{"compound": "interstitial H near the interface of amorphous HfO2 on amorphous InGaZn4O7", "system": "5.8 Å into the amorphous HfO2 from interface 2, bonded to 1 O at charge +1, bonded to 2 Hf at charge -1", "method": "DFT-HSE06", "remark": "one site in one model; a metastable level; this method missed its lab check; includes rebonding", "vertical transition level relative to the a-InGaZn4O7 valence band maximum, q = -1 → 0 [eV]": 0.26, "lattice relaxation energy following the vertical -1 → 0 transition [eV]": 1.79, "1D configuration coordinate offset ΔQ, charge states 0/-1 [amu^½ Å]": 20.6}